Computed values

the gas-phase reaction InCl2(OMe) → InCl2 + OMe was studied in PBE0-D3(BJ), where its In-O bond distance to the departing ligand in the reactant complex equals 1.957 Å, its total Wiberg-Mayer bond order to the leaving ligand equals 0.80, its relaxed force constant (1/compliance constant) of the scissile bond equals 317 N/m, its net Bader charge on the leaving group in the reactant equals -0.58 e and its ΔE_elec for dissociation into unrelaxed fragments equals 280 kJ mol⁻¹. Within PBE0-D3(BJ)//ωB97X-D3(BJ), the gas-phase dissociative ionization e⁻ + Hdmap → CH2NMe2 + CH3CHOH⁺ + 2 e⁻ (parent molecule: 1-dimethylamino-2-propanol) is found to have a thermochemical reaction threshold ΔE(0 K) of 9.93 eV. polar orthorhombic (Pca21) Hf0.5Zr0.5O2 with Lu on 18.8% of the cation sites and compensating vacancies on 4.69% of the O sites (stress-free, one quasi-random Hf13Zr13Lu6O61 cell) was studied in r2SCAN (remark: not checked against measurements; the polar phase is strongly distorted), where its a lattice parameter equals 5.252 Å, its cell length b equals 5.091 Å and its lattice constant c equals 5.132 Å. Within ωB97M-V/SMD//B3LYP-D4, the oxidation of the Ge–H bond in the SiGe cluster model GeH(SiH3)F–H by H2O2 in aqueous solution (3 further explicit waters, etchant at 1 mol/L, an alternative to the lowest path found, one-step oxidation) (remark: this method missed its lab check; probably too high, as this functional overestimates saddles with a long O-O bond; ωB97M-V's barriers for Ge and SiGe are far above those from measured etch rates) is found to have a Gibbs energy of activation at 25 °C taken as the largest increase from the reactants or any preceding minimum of 169.5 kJ mol⁻¹.